Computed values

Calculations on CsMo$_3$Te$_3$ in P6$_3$/m, hexagonal with r²SCAN yield an energy of formation of -0.62 eV/atom.
With r²SCAN, we obtain for Mg$_2$HgCdS$_4$ in P$\bar{4}$2m, tetragonal an energy of formation of -1.08 eV/atom.
In experiments on MgAl2O4 (spinel, Fd-3m), the formation enthalpy is -2299.3 kJ/mol (298 K). Calculations on MgAl$_2$O$_4$ in I$\bar{4}$2d, tetragonal with r²SCAN yield an energy of formation of -3.05 eV/atom.
Calculations on Ti$_3$N$_3$F$_2$ in I4/mmm, tetragonal with r²SCAN yield an energy of formation of -2.38 eV/atom.
Calculations on Ti$_3$MoN$_4$ in P6$_3$/mmc, hexagonal with r²SCAN yield an energy of formation of -1.51 eV/atom.
Calculations on Tl2GeTe4 in Pnma with r²SCAN+rVV10 yield an energy of formation of -0.18 eV/atom.
With r²SCAN, we obtain for GaAlTiO$_5$ in Amm2, orthorhombic an energy of formation of -2.89 eV/atom.
With r²SCAN, we obtain for Sc9Ti3Mo8Ge4Si12 in Pm an energy of formation of -0.74 eV/atom.
Calculations on NaBiO2 in C2/c with r²SCAN+rVV10 yield an energy of formation of -1.52 eV/atom.
In the lab, GeS2 (phase not stated) shows a formation enthalpy of -125.4 kJ/mol (298 K). Calculations on GeS$_2$ in Pmc2$_1$, orthorhombic with r²SCAN+rVV10 yield an energy of formation of -0.37 eV/atom.
With r²SCAN+rVV10, we obtain for GeNb$_2$Te$_4$ in P$\bar{1}$, triclinic an energy of formation of -0.55 eV/atom.
Calculations on Sc$_2$Be$_3$Zn in P6$_3$/mmc, hexagonal with r²SCAN yield an energy of formation of -0.16 eV/atom.
With r²SCAN, we obtain for Li$_2$SiSb in P4/mmm, tetragonal an energy of formation of -0.24 eV/atom.
Calculations on Cd$_2$TeS in P$\bar{4}$m2, tetragonal with r²SCAN yield an energy of formation of -0.66 eV/atom.
Calculations on MgNb$_2$N$_3$ in P$\bar{3}$1m, trigonal with r²SCAN yield an energy of formation of -1.32 eV/atom.
With r²SCAN, we obtain for SrO3 in Aea2 an energy of formation of -1.51 eV/atom.
Calculations on Tl$_2$In$_{10}$Ge$_3$Te$_{19}$ in C2, monoclinic with r²SCAN+rVV10 yield an energy of formation of -0.33 eV/atom.
With r²SCAN+rVV10, we obtain for BaHgGeSe$_4$ in Ama2, orthorhombic an energy of formation of -0.95 eV/atom.
With r²SCAN, we obtain for Li$_2$CaO$_2$ in P$\bar{3}$m1, trigonal an energy of formation of -2.45 eV/atom.
Calculations on La$_8$Cu$_7$O$_{19}$ in C2/c, monoclinic with r²SCAN+U yield an energy of formation of -2.54 eV/atom.
With r²SCAN+U, we obtain for Cr$_{20}$O$_{29}$S in C2, monoclinic an energy of formation of -2.28 eV/atom.
With r²SCAN+U, we obtain for KLiV$_2$Si$_4$O$_{12}$ in C2/m, monoclinic an energy of formation of -2.87 eV/atom.
Calculations on YTaRhIrSb2 in I212121 with r²SCAN yield an energy of formation of -0.90 eV/atom.
With r²SCAN, we obtain for Al$_2$GeO$_5$ in Pnnm, orthorhombic an energy of formation of -2.74 eV/atom.